Formula & Symmetry & Case & Method & Remark & Result \\
\hline
ordered Hf$_{0.5}$Zr$_{0.5}$O$_2$ & Pc, #7 & $\mathrm{Y_{Zr}}$-$\mathrm{V_{O}}$ associate, polar orthorhombic phase, Hf and Zr in alternate (001) planes, charge +2, spin 1/2, on the O site with 1 Hf and 2 Zr at a mean 2.11 Å, about C1 symmetry, nucleus: Zr with 7 O at 2.02 to 2.27 Å, 3.07 Å from the atom with the most spin & PBEsol on HSE06 geometries & - & quadrupole interaction constant eQV_zz/h for zirconium-91 -20.7 MHz; local spin population from Voronoi analysis -0.005 electrons \\
m-zirconia & - & $\mathrm{Pb_{Zr}}$ center, charge +1, spin 1/2, about C1 symmetry, nucleus: Zr with 7 O at 2.06 to 2.28 Å, 2.13 Å from the atom with the most spin & r2SCAN on HSE06 geometries & - & quadrupole interaction constant eQV_zz/h for zirconium-91 -22.1 MHz; local spin population from Voronoi analysis -0.007 electrons \\
hexagonal La2O3 & P-3m1 & Zr on La's site next to a vacancy of O, charge +2, spin 1/2, on the O site with 4 La at a mean 2.39 Å, about C3v symmetry, nucleus: Zr with 6 O at 2.14 to 2.18 Å, part of the defect, 4.04 Å from the atom with the most spin & PBEsol on HSE06 geometries & not checked against measurements & quadrupole interaction constant eQV_zz/h for zirconium-91 -34.0 MHz \\
tetragonal zirconium silicate (ZrSiO$_4$) & I4$_1$/amd, #141 & $\mathrm{Al_{Si}}$-$\mathrm{V_{O}}$ associate, charge 0, spin 1/2, about Cs symmetry, nucleus: Zr with 8 O at 2.12 to 2.28 Å, 3.63 Å from the atom with the most spin & r2SCAN on HSE06 geometries & - & quadrupole interaction constant eQV_zz/h for zirconium-91 -25.7 MHz; local spin population from Voronoi analysis 0.008 electrons \\
wurtzite aluminum nitride & P6$_3$mc, #186 & $\mathrm{C_{N}}$-$\mathrm{Zr_{Al}}$ associate, charge -1, spin 1/2, about Cs symmetry, nucleus: Zr with 4 N at 2.09 to 2.78 Å and 1 C at 2.14 Å, part of the defect and with the most spin & r2SCAN on HSE06 geometries & not checked against measurements & quadrupole interaction constant eQV_zz/h for zirconium-91 -22.4 MHz \\